| formula | functional | remark | longest Co–C bond in the adsorbed species [Å] |
|---|---|---|---|
| Co(CH2CHCH2)(CO)3 on Co(0001) | rev-vdW-DF2 | a ligand is bound by another atom than usual | 2.03 |